With DFT (r2SCAN), we obtain for CuIn (space group C2/m) an orbital-resolved DOS at E_F for Cu 3d (eV⁻¹ per Cu atom) of 0.071, an orbital-resolved DOS at E_F for In 5s (eV⁻¹ per In atom) of 0.097 and an orbital-resolved DOS at E_F for In 5p (eV⁻¹ per In atom) of 0.24.

With DFT (r2SCAN), we obtain for Mn21V2C6 (space group P1) an orbital-resolved DOS at E_F for V 3d (eV⁻¹ per V atom) of 0.28, an orbital-resolved DOS at E_F for Mn 3d (eV⁻¹ per Mn atom) of 0.56 and an orbital-resolved DOS at E_F for C 2p (eV⁻¹ per C atom) of 0.087.

With DFT (r2SCAN), we obtain for Ir4ZrMg3 (space group P4/mmm) an orbital-resolved DOS at E_F for Zr 4d (eV⁻¹ per Zr atom) of 0.33 and an orbital-resolved DOS at E_F for Ir 5d (eV⁻¹ per Ir atom) of 0.32.

Calculations on Mn2CaSi2C (space group P4/mmm) with DFT (r2SCAN) yield an orbital-resolved DOS at E_F for Ca 3d (eV⁻¹ per Ca atom) of 0.26, an orbital-resolved DOS at E_F for Mn 3d (eV⁻¹ per Mn atom) of 0.71, an orbital-resolved DOS at E_F for Si 3p (eV⁻¹ per Si atom) of 0.31 and an orbital-resolved DOS at E_F for C 2p (eV⁻¹ per C atom) of 0.097.